Calculated properties

formula & space group & system & functional & remark & A$_{iso}$(⁶⁹Ga) [MHz] & Ga-69 dipolar hyperfine constant A$_{dip}$ (A∥ = A$_{iso}$ + 2A_dip) [MHz] \\
\hline
wurtzite GaN & P6$_{3}$mc & hydrogen in an interstitial position adjacent to substitutional lithium on the gallium site, charge +1, spin 1, about Cs symmetry, nucleus: Ga with 4 N at 1.91 to 1.96 Å, 3.84 Å from the atom with the most spin, mean of 2 alike & DD-PBE0 on HSE06 geometries & the isotropic part lacks core polarization & -9.90 & 0.74 \\